Q: What does r2SCAN give for a (0 0 1)-oriented Hf₂ZrTi₂Os₅Ir₅Al₅ surface in P4mm?
A: The surface energy is 2.5 J/m^2.